Simulation summary

Formula & Case & Functional & Remark & Result \\
\hline
the gas-phase protolysis TaCl5 + (CH3)2NNH2 → Ta(CH3N(CH3)NH)Cl4 + HCl & - & transition-state theory with Eckart tunneling on ωB97M-V//ωB97X-D3(BJ) & this method missed its lab check on rates & log10 rate constant (cm3 molecule-1 s-1, 100 °C, high-P limit) -14.9; log10 rate constant (cm3 molecule-1 s-1, 200 °C, high-P limit) -15.0; log10 rate constant (cm3 molecule-1 s-1, 300 °C, high-P limit) -15.0; log10 rate constant (cm3 molecule-1 s-1, 400 °C, high-P limit) -14.9 \\
gas-phase reaction Al(CH3)3 + SiH3OH → Al(OSiH3)(CH3)2 + CH4 & second reactant: a molecular model of a lone silanol, in its smallest model; surface modeled: silica & transition-state theory with Eckart tunneling on PW6B95-D3(BJ)//ωB97X-D3(BJ) & not checked against measurements; overstated, as the saddle lies below the reactants & log10 rate constant (cm3 molecule-1 s-1, 100 °C, high-P limit) -11.5; log10 rate constant (cm3 molecule-1 s-1, 200 °C, high-P limit) -12.1; log10 rate constant (cm3 molecule-1 s-1, 300 °C, high-P limit) -12.4; log10 rate constant (cm3 molecule-1 s-1, 400 °C, high-P limit) -12.7 \\
formation of MoO(OH)₂Br₂ from MoO₂Br₂ and H₂O via gas-phase addition & - & transition-state theory with Eckart tunneling on PBE0-D3(BJ)//ωB97X-D3(BJ) & not checked against measurements; may be far slower at low pressure & log10 rate constant (cm3 molecule-1 s-1, 100 °C, high-P limit) -23.1; log10 rate constant (cm3 molecule-1 s-1, 200 °C, high-P limit) -21.2; log10 rate constant (cm3 molecule-1 s-1, 300 °C, high-P limit) -19.9; log10 rate constant (cm3 molecule-1 s-1, 400 °C, high-P limit) -19.0 \\
gas-phase reaction Hf(N(CH3)2)3Cp + SiH3NHSiH3 → Hf(N(SiH3)2)(N(CH3)2)3 + CpH & second reactant: a molecular model of an imide bridge; surface modeled: silicon nitride & transition-state theory with Eckart tunneling on ωB97M-V//ωB97X-D3(BJ) & not checked against measurements & log10 rate constant (cm3 molecule-1 s-1, 100 °C, high-P limit) -31.3; log10 rate constant (cm3 molecule-1 s-1, 200 °C, high-P limit) -28.3; log10 rate constant (cm3 molecule-1 s-1, 300 °C, high-P limit) -26.3; log10 rate constant (cm3 molecule-1 s-1, 400 °C, high-P limit) -24.7 \\
the gas-phase addition WO2Cl2 + CH4 → W(CH3O)(OH)Cl2 & - & transition-state theory with Eckart tunneling on PBE0-D3(BJ)//ωB97X-D3(BJ) & not checked against measurements; needs a change of spin, so may be far slower; may be far slower at low pressure; a path in another spin may be far faster; strong spin-orbit coupling is left out & log10 of the high-pressure rate constant k∞ (cm³ molecule⁻¹ s⁻¹) on the singlet potential energy surface at T = 100 °C -64.4; log10 of the high-pressure rate constant k∞ (cm³ molecule⁻¹ s⁻¹) on the singlet potential energy surface at T = 200 °C -53.5; log10 of the high-pressure rate constant k∞ (cm³ molecule⁻¹ s⁻¹) on the singlet potential energy surface at T = 300 °C -46.3; log10 of the high-pressure rate constant k∞ (cm³ molecule⁻¹ s⁻¹) on the singlet potential energy surface at T = 400 °C -41.3 \\
the gas-phase protolysis Pt(CH2CHCH2)2 + CH3OH → Pt(CH2CHCH2)(CH3O) + CH3CHCH2 & - & transition-state theory with Eckart tunneling on PW6B95-D3(BJ)//ωB97X-D3(BJ) & the same calculation in ωB97M-V missed its lab check on rates & log10 rate constant (cm3 molecule-1 s-1, 100 °C, high-P limit) -23.6; log10 rate constant (cm3 molecule-1 s-1, 200 °C, high-P limit) -21.6; log10 rate constant (cm3 molecule-1 s-1, 300 °C, high-P limit) -20.3; log10 rate constant (cm3 molecule-1 s-1, 400 °C, high-P limit) -19.3 \\
gas-phase reaction RuO4 + SiH(OSiH3)3 → RuO2(OSi(OSiH3)3)(OH) & second reactant: a molecular model of a hydride; surface modeled: silica & transition-state theory with Eckart tunneling on ωB97M-V//ωB97X-D3(BJ) & not checked against measurements & log10 rate constant (cm3 molecule-1 s-1, 100 °C, high-P limit) -18.9; log10 rate constant (cm3 molecule-1 s-1, 200 °C, high-P limit) -17.9; log10 rate constant (cm3 molecule-1 s-1, 300 °C, high-P limit) -17.2; log10 rate constant (cm3 molecule-1 s-1, 400 °C, high-P limit) -16.7 \\
oxidative addition reaction [Rh(acac)] + CH₃OH → [RhH(CH₃O)(acac)] in the gas phase & acac: acetylacetonate & transition-state theory with Eckart tunneling on PW6B95-D3(BJ)//ωB97X-D3(BJ) & the same calculation in ωB97M-V missed its lab check on rates; a ground state's spin is unsure; needs a change of spin, so may be far slower; may be far slower at low pressure & log10 of the high-pressure rate constant k∞ (cm³ molecule⁻¹ s⁻¹) on the singlet potential energy surface at T = 100 °C -13.7; log10 of the high-pressure rate constant k∞ (cm³ molecule⁻¹ s⁻¹) on the singlet potential energy surface at T = 200 °C -14.0; log10 of the high-pressure rate constant k∞ (cm³ molecule⁻¹ s⁻¹) on the singlet potential energy surface at T = 300 °C -14.3; log10 of the high-pressure rate constant k∞ (cm³ molecule⁻¹ s⁻¹) on the singlet potential energy surface at T = 400 °C -14.4 \\
gas-phase protolysis Si(CH3)3(N(CH3)2) + HI → SiI(CH3)3 + HN(CH3)2 & - & transition-state theory with Eckart tunneling on ωB97M-V//ωB97X-D3(BJ) & this method missed its lab check on rates; overstated, as the saddle lies below the reactants & log10 rate constant (cm3 molecule-1 s-1, 100 °C, high-P limit) -16.8; log10 rate constant (cm3 molecule-1 s-1, 200 °C, high-P limit) -16.3; log10 rate constant (cm3 molecule-1 s-1, 300 °C, high-P limit) -16.0; log10 rate constant (cm3 molecule-1 s-1, 400 °C, high-P limit) -15.7 \\
ligand redistribution BCl₃(g) + Al(CH₃)₃(g) → BCl₂CH₃(g) + Al(CH₃)₂Cl(g) & - & transition-state theory with Eckart tunneling on PBE0-D3(BJ)//ωB97X-D3(BJ) & not checked against measurements; overstated, as the saddle lies below the reactants & log10 rate constant (cm3 molecule-1 s-1, 100 °C, high-P limit) -14.7; log10 rate constant (cm3 molecule-1 s-1, 200 °C, high-P limit) -14.6; log10 rate constant (cm3 molecule-1 s-1, 300 °C, high-P limit) -14.5; log10 rate constant (cm3 molecule-1 s-1, 400 °C, high-P limit) -14.4 \\
ligand redistribution BCl₃(g) + SiH₂Cl₂(g) → BHCl₂(g) + SiHCl₃(g) & - & transition-state theory with Eckart tunneling on PW6B95-D3(BJ)//ωB97X-D3(BJ) & not checked against measurements & log10 rate constant (cm3 molecule-1 s-1, 100 °C, high-P limit) -27.1; log10 rate constant (cm3 molecule-1 s-1, 200 °C, high-P limit) -24.5; log10 rate constant (cm3 molecule-1 s-1, 300 °C, high-P limit) -22.7; log10 rate constant (cm3 molecule-1 s-1, 400 °C, high-P limit) -21.5 \\
gas-phase reaction Hf(CH3O)3Cp + Si(NH2)4 → Hf(NHSi(NH2)3)(CH3O)2Cp + CH3OH & second reactant: a molecular model of an amino group; surface modeled: silicon nitride & transition-state theory with Eckart tunneling on PBE0-D3(BJ)//ωB97X-D3(BJ) & not checked against measurements; another of the model's groups binds in the highest saddle, which may lie too low; overstated, as the saddle lies below the reactants & log10 rate constant (cm3 molecule-1 s-1, 100 °C, high-P limit) -17.4; log10 rate constant (cm3 molecule-1 s-1, 200 °C, high-P limit) -17.3; log10 rate constant (cm3 molecule-1 s-1, 300 °C, high-P limit) -17.2; log10 rate constant (cm3 molecule-1 s-1, 400 °C, high-P limit) -17.0 \\
gas-phase formation of SiHCl₂OOH and HCl from SiHCl₃ and H₂O₂ by protonolysis & - & transition-state theory with Eckart tunneling on CCSD(T)//ωB97X-D3(BJ) & the same calculation in ωB97M-V missed its lab check on rates & log10 rate constant (cm3 molecule-1 s-1, 100 °C, high-P limit) -27.1; log10 rate constant (cm3 molecule-1 s-1, 200 °C, high-P limit) -24.4; log10 rate constant (cm3 molecule-1 s-1, 300 °C, high-P limit) -22.5; log10 rate constant (cm3 molecule-1 s-1, 400 °C, high-P limit) -21.2 \\
gas-phase reaction Hf(CH3O)(MeCp)2(CH3) + Si(OH)(NH2)3 → Hf(OSi(NH2)3)(MeCp)2(CH3) + CH3OH & second reactant: a molecular model of a silanol on nitride; surface modeled: silicon nitride & transition-state theory with Eckart tunneling on PBE0-D3(BJ)//ωB97X-D3(BJ) & not checked against measurements; overstated, as the saddle lies below the reactants & log10 rate constant (cm3 molecule-1 s-1, 100 °C, high-P limit) -16.1; log10 rate constant (cm3 molecule-1 s-1, 200 °C, high-P limit) -16.4; log10 rate constant (cm3 molecule-1 s-1, 300 °C, high-P limit) -16.6; log10 rate constant (cm3 molecule-1 s-1, 400 °C, high-P limit) -16.7 \\
the gas-phase oxidative addition Ru(tmm)(CO)2 + CH3OH → RuH(CH3O)(tmm)(CO)2 & tmm: trimethylenemethane & transition-state theory with Eckart tunneling on PBE0-D3(BJ)//ωB97X-D3(BJ) & the same calculation in ωB97M-V missed its lab check on rates; may be far slower at low pressure & log10 rate constant (cm3 molecule-1 s-1, 100 °C, high-P limit) -27.7; log10 rate constant (cm3 molecule-1 s-1, 200 °C, high-P limit) -25.0; log10 rate constant (cm3 molecule-1 s-1, 300 °C, high-P limit) -23.2; log10 rate constant (cm3 molecule-1 s-1, 400 °C, high-P limit) -21.8 \\
gas-phase reaction Hf(N(CH3)2)3Cp + cyclo[NHSiH2NHSiH2] → Hf(cyclo[NSiH2NHSiH2])(N(CH3)2)2Cp + HN(CH3)2 & second reactant: a molecular model of a silazane ring of two Si; surface modeled: silicon nitride & transition-state theory with Eckart tunneling on ωB97M-V//ωB97X-D3(BJ) & not checked against measurements; a structure keeps a stray imaginary mode & log10 rate constant (cm3 molecule-1 s-1, 100 °C, high-P limit) -18.2; log10 rate constant (cm3 molecule-1 s-1, 200 °C, high-P limit) -17.8; log10 rate constant (cm3 molecule-1 s-1, 300 °C, high-P limit) -17.6; log10 rate constant (cm3 molecule-1 s-1, 400 °C, high-P limit) -17.4 \\
gas-phase reaction WF6 + SiH3NHSiH3 → W(N(SiH3)2)F5 + HF & second reactant: a molecular model of an imide bridge; surface modeled: silicon nitride & transition-state theory with Eckart tunneling on PW6B95-D3(BJ)//ωB97X-D3(BJ) & not checked against measurements & log10 rate constant (cm3 molecule-1 s-1, 100 °C, high-P limit) -30.4; log10 rate constant (cm3 molecule-1 s-1, 200 °C, high-P limit) -27.2; log10 rate constant (cm3 molecule-1 s-1, 300 °C, high-P limit) -25.1; log10 rate constant (cm3 molecule-1 s-1, 400 °C, high-P limit) -23.6 \\
ligand redistribution WF₆(g) + BCl₃(g) → WClF₅(g) + BCl₂F(g) & - & transition-state theory with Eckart tunneling on PW6B95-D3(BJ)//ωB97X-D3(BJ) & not checked against measurements & log10 rate constant (cm3 molecule-1 s-1, 100 °C, high-P limit) -24.9; log10 rate constant (cm3 molecule-1 s-1, 200 °C, high-P limit) -22.5; log10 rate constant (cm3 molecule-1 s-1, 300 °C, high-P limit) -21.0; log10 rate constant (cm3 molecule-1 s-1, 400 °C, high-P limit) -19.9 \\
the gas-phase silylation Rh(acac)(cod) + Si2H6 → Rh(SiH3)(cod) + SiH3OC(CH3)(CHC(CH3)(O)) & acac: acetylacetonate, cod: 1,5-cyclooctadiene & transition-state theory with Eckart tunneling on r²SCAN-D4//ωB97X-D3(BJ) & not checked against measurements; a far lower saddle may exist & log10 rate constant (cm3 molecule-1 s-1, 100 °C, high-P limit) -23.7; log10 rate constant (cm3 molecule-1 s-1, 200 °C, high-P limit) -20.8; log10 rate constant (cm3 molecule-1 s-1, 300 °C, high-P limit) -19.8; log10 rate constant (cm3 molecule-1 s-1, 400 °C, high-P limit) -19.1 \\
vapor-phase oxidative addition (OA) step Co(CO)₃ + CH₃CH₂I → Co(C₂H₅)I(CO)₃ & - & transition-state theory with Eckart tunneling on ωB97M-V//ωB97X-D3(BJ) & this method missed its lab check on rates; may be far slower at low pressure; backside and radical paths weren't searched & log10 rate constant (cm3 molecule-1 s-1, 100 °C, high-P limit) -24.1; log10 rate constant (cm3 molecule-1 s-1, 200 °C, high-P limit) -22.1; log10 rate constant (cm3 molecule-1 s-1, 300 °C, high-P limit) -20.8; log10 rate constant (cm3 molecule-1 s-1, 400 °C, high-P limit) -19.8 \\
the gas-phase oxidative addition Rh(acac) + CH4 → RhH(acac)(CH3) & acac: acetylacetonate & transition-state theory with Eckart tunneling on CCSD(T)//ωB97X-D3(BJ) & the same calculation in ωB97M-V missed its lab check on rates; a ground state's spin is unsure; needs a change of spin, so may be far slower; overstated, as the saddle lies below the reactants; may be far slower at low pressure; its basis overbinds saddles with such heavy atoms, so the barrier is probably too low & log10 of the high-pressure rate constant k∞ (cm³ molecule⁻¹ s⁻¹) on the singlet potential energy surface at T = 100 °C -9.2; log10 of the high-pressure rate constant k∞ (cm³ molecule⁻¹ s⁻¹) on the singlet potential energy surface at T = 200 °C -9.3; log10 of the high-pressure rate constant k∞ (cm³ molecule⁻¹ s⁻¹) on the singlet potential energy surface at T = 300 °C -9.6; log10 of the high-pressure rate constant k∞ (cm³ molecule⁻¹ s⁻¹) on the singlet potential energy surface at T = 400 °C -10.0 \\
the gas-phase reaction MoO2Br2 + HOSiH2OSiH2OH → MoO(OSiH2OSiH2OH)(OH)Br2 & second reactant: a molecular model of a pair of neighbouring silanols; surface modeled: silica & transition-state theory with Eckart tunneling on r²SCAN-D4//ωB97X-D3(BJ) & not checked against measurements; a proton relay through the neighboring OH wasn't searched, and can be far lower; another of the model's groups binds in the highest saddle, which may lie too low & log10 rate constant (cm3 molecule-1 s-1, 100 °C, high-P limit) -20.3; log10 rate constant (cm3 molecule-1 s-1, 200 °C, high-P limit) -19.7; log10 rate constant (cm3 molecule-1 s-1, 300 °C, high-P limit) -19.2; log10 rate constant (cm3 molecule-1 s-1, 400 °C, high-P limit) -18.8 \\
gas-phase formation of ZrClF₃ and HF from ZrF₄ and HCl by protonolysis & - & transition-state theory with Eckart tunneling on PW6B95-D3(BJ)//ωB97X-D3(BJ) & the same calculation in ωB97M-V missed its lab check on rates & log10 rate constant (cm3 molecule-1 s-1, 100 °C, high-P limit) -15.3; log10 rate constant (cm3 molecule-1 s-1, 200 °C, high-P limit) -14.7; log10 rate constant (cm3 molecule-1 s-1, 300 °C, high-P limit) -14.3; log10 rate constant (cm3 molecule-1 s-1, 400 °C, high-P limit) -14.0 \\
the gas-phase abstraction BBr3 + SiCl3 → BBr2 + SiBrCl3 & - & transition-state theory with Eckart tunneling on ωB97M-V//ωB97X-D3(BJ) & - & log10 rate constant (cm3 molecule-1 s-1, 100 °C, high-P limit) -22.0; log10 rate constant (cm3 molecule-1 s-1, 200 °C, high-P limit) -20.6; log10 rate constant (cm3 molecule-1 s-1, 300 °C, high-P limit) -19.6; log10 rate constant (cm3 molecule-1 s-1, 400 °C, high-P limit) -18.9 \\
gas-phase reaction Si(OCH3)3(CH2CH2CH3) + cyclo[OSiH2OSiH2OSiH2] → Si(OCH3)2(CH2CH2CH3)(OSiH2OSiH2OSiH2OCH3) & second reactant: a molecular model of a siloxane ring of three Si; surface modeled: silica & transition-state theory with Eckart tunneling on PBE0-D3(BJ)//ωB97X-D3(BJ) & not checked against measurements; a lower saddle may exist & log10 rate constant (cm3 molecule-1 s-1, 100 °C, high-P limit) -22.5; log10 rate constant (cm3 molecule-1 s-1, 200 °C, high-P limit) -21.3; log10 rate constant (cm3 molecule-1 s-1, 300 °C, high-P limit) -20.5; log10 rate constant (cm3 molecule-1 s-1, 400 °C, high-P limit) -19.9 \\
the gas-phase reaction Hf(N(CH3)2)4 + cyclo[CH2SiH2CH2SiH2] → Hf(CH2SiH2CH2SiH2N(CH3)2)(N(CH3)2)3 & second reactant: a molecular model of a carbosilane ring of two Si; surface modeled: a low-k organosilicate & transition-state theory with Eckart tunneling on PBE0-D3(BJ)//ωB97X-D3(BJ) & not checked against measurements; another of the model's groups binds in the highest saddle, which may lie too low & log10 rate constant (cm3 molecule-1 s-1, 100 °C, high-P limit) -21.6; log10 rate constant (cm3 molecule-1 s-1, 200 °C, high-P limit) -20.6; log10 rate constant (cm3 molecule-1 s-1, 300 °C, high-P limit) -19.9; log10 rate constant (cm3 molecule-1 s-1, 400 °C, high-P limit) -19.4 \\
the gas-phase protolysis RuCl4 + CH3OH → Ru(CH3O)Cl3 + HCl & - & transition-state theory with Eckart tunneling on PBE0-D3(BJ)//ωB97X-D3(BJ) & the same calculation in ωB97M-V missed its lab check on rates; a ground state's spin is unsure & log10 rate constant (cm3 molecule-1 s-1, 100 °C, high-P limit) -16.2; log10 rate constant (cm3 molecule-1 s-1, 200 °C, high-P limit) -15.6; log10 rate constant (cm3 molecule-1 s-1, 300 °C, high-P limit) -15.2; log10 rate constant (cm3 molecule-1 s-1, 400 °C, high-P limit) -14.9 \\
gas-phase silylation TiCpCl3 + SiH4 → Ti(SiH3)CpCl2 + HCl & - & transition-state theory with Eckart tunneling on PW6B95-D3(BJ)//ωB97X-D3(BJ) & not checked against measurements & log10 rate constant (cm3 molecule-1 s-1, 100 °C, high-P limit) -39.4; log10 rate constant (cm3 molecule-1 s-1, 200 °C, high-P limit) -34.0; log10 rate constant (cm3 molecule-1 s-1, 300 °C, high-P limit) -30.4; log10 rate constant (cm3 molecule-1 s-1, 400 °C, high-P limit) -27.9 \\
vapor-phase oxidative addition (OA) step Pt(PF₃)₃ + HCl → PtHCl(PF₃)₃ & - & transition-state theory with Eckart tunneling on PW6B95-D3(BJ)//ωB97X-D3(BJ) & the same calculation in ωB97M-V missed its lab check on rates; may be far slower at low pressure & log10 rate constant (cm3 molecule-1 s-1, 100 °C, high-P limit) -21.7; log10 rate constant (cm3 molecule-1 s-1, 200 °C, high-P limit) -20.0; log10 rate constant (cm3 molecule-1 s-1, 300 °C, high-P limit) -18.8; log10 rate constant (cm3 molecule-1 s-1, 400 °C, high-P limit) -18.0 \\
gas-phase formation of Ti(CH₃O)Br₃ and HBr from TiBr₄ and CH₃OH by protonolysis & - & transition-state theory with Eckart tunneling on PBE0-D3(BJ)//ωB97X-D3(BJ) & the same calculation in ωB97M-V missed its lab check on rates & log10 rate constant (cm3 molecule-1 s-1, 100 °C, high-P limit) -16.1; log10 rate constant (cm3 molecule-1 s-1, 200 °C, high-P limit) -15.6; log10 rate constant (cm3 molecule-1 s-1, 300 °C, high-P limit) -15.2; log10 rate constant (cm3 molecule-1 s-1, 400 °C, high-P limit) -14.9 \\
the gas-phase reaction Al(CH3CH(CH3)O)(CH3)2 + cyclo[NHSiH2NHSiH2] → Al(NHSiH2NHSiH2CH3)(CH3CH(CH3)O)(CH3) & second reactant: a molecular model of a silazane ring of two Si; surface modeled: silicon nitride & transition-state theory with Eckart tunneling on ωB97M-V//ωB97X-D3(BJ) & not checked against measurements; a structure keeps a stray imaginary mode; overstated, as the saddle lies below the reactants & log10 rate constant (cm3 molecule-1 s-1, 100 °C, high-P limit) -14.0; log10 rate constant (cm3 molecule-1 s-1, 200 °C, high-P limit) -14.6; log10 rate constant (cm3 molecule-1 s-1, 300 °C, high-P limit) -14.9; log10 rate constant (cm3 molecule-1 s-1, 400 °C, high-P limit) -15.1 \\
the gas-phase oxidative addition MoI4 + SiH4 → MoH(SiH3)I4 & - & transition-state theory with Eckart tunneling on ωB97M-V//ωB97X-D3(BJ) & this method missed its lab check on rates; part of the path wasn't followed, so the barrier may be higher; needs a change of spin, so may be far slower; may be far slower at low pressure; a path in another spin may be far faster & log10 of the high-pressure rate constant k∞ (cm³ molecule⁻¹ s⁻¹) on the singlet potential energy surface at T = 100 °C -37.9; log10 of the high-pressure rate constant k∞ (cm³ molecule⁻¹ s⁻¹) on the singlet potential energy surface at T = 200 °C -32.6; log10 of the high-pressure rate constant k∞ (cm³ molecule⁻¹ s⁻¹) on the singlet potential energy surface at T = 300 °C -29.1; log10 of the high-pressure rate constant k∞ (cm³ molecule⁻¹ s⁻¹) on the singlet potential energy surface at T = 400 °C -26.6 \\